{"compound": "isolated NO molecule on unsupported graphene perforated by a one-ring, six-atom pore", "system": "dissociated and chemisorbed", "method": "rev-vdW-DF2 on r²SCAN+rVV10 geometries", "remark": "one such state, which may not be the lowest; the spin state depends on the k-mesh", "size of the largest atomic moment that opposes the main one (in its PAW sphere) [μB]": 0.50, "size of the largest atomic moment (in its PAW sphere) [μB]": 0.50}